DFT results

When the (170) surface of NbW2CoB3 (space group Cmcm) is calculated with r2SCAN meta-GGA, the surface energy is 3.63 J/m2.
We ran r2SCAN meta-GGA on tetragonal Ta$_{3}$N$_{4}$ (space group P4/mmm, No. 123) and found that its formation energy is -1.09 eV/atom.
We ran r2SCAN meta-GGA on tetragonal Co$_{2}$RuGa$_{4}$ (space group P4/mmm, No. 123) and found that its volume is 13.6 Å³/atom.
We ran r2SCAN meta-GGA on rhombohedral AuGaAl (space group R-3m, No. 166) and found that its density is 8.88 g/cm³, its cohesive energy is 3.62 eV/atom and its states at Fermi level is 0.281 per eV per atom.